First-principles data

We ran HSE06 on C7H5NSSe [P21/c] and found that its calculated smallest direct gap is 3.27 eV and its calculated fundamental gap including spin–orbit effects is 3.23 eV. We ran r2SCAN+rVV10 on C14H16Cl2GaNP2S2 [P-1] and found that its average partial charge on nitrogen by Bader partitioning is -2.15 e, its average partial charge on hydrogen by Bader partitioning is 0.07 e, its average partial charge on gallium by Bader partitioning is 1.48 e, its average partial charge on carbon by Bader partitioning is -0.23 e, its average partial charge on phosphorus by Bader partitioning is 2.83 e and its average partial charge on sulfur by Bader partitioning is -0.83 e.